PS4V [No. 12], atomically thin sheet, 1L by rVV10 => electron work function 5.29 eV
GdPd2Si(100) [No. 62], d_slab = 11.0 Å by GGA-PBEsol => electron work function 4.51 eV